Computed values

RPBE gives fcc Rh Σ5 (001) twist grain boundary containing H (1 solute atom per 0.72 nm²) (remark: the same calculation in r2SCAN missed its lab check) a ΔE_seg for the lowest-energy segregation site, bulk Rh interstitial reference (negative = attractive) of -0.23 eV.